MnNi$_5$Zn$_6$(001) surface (space group Immm, no. 71), 16.9 Å thick film
functional: DFT-PBEsol
surface energy: 1.86 J/m2

ordered PdIn$_{0.5}$Ga$_{0.5}$(110) surface (space group P4/mmm, no. 123), 8.7 Å thick film
functional: DFT-PBEsol
surface energy: 0.99 J/m2

Mg3Y3Rh2Zn (space group P-62m), (10-10) surface, 12.8 Å film
functional: PET-OMAD-S (machine-learned potential)
surface energy: 1.13 J/m2

Hf$_2$CN$_4$(11$\bar{2}$0) surface (space group P$\bar{3}$m1, no. 164), 8.8 Å thick film
functional: WC
remark: doubtful: it includes the strain energy of another functional's geometry
surface energy: 1.45 J/m2